InGaP2 (Cm, No. 8) by PET-OMAD-S (machine-learned potential) => E_mix (ref. GaP and InP, both P63mc) 8.073 meV atom⁻¹